Q: What does DFT (LDA) give for CrIr2 (space group C2/m, #12)?
A: The density of electronic states g(E) within roughly 0.4 eV on either side of the Fermi level is 1.032 states/eV per atom and the largest single-site spin moment (m_max) is 0.487 μ_B.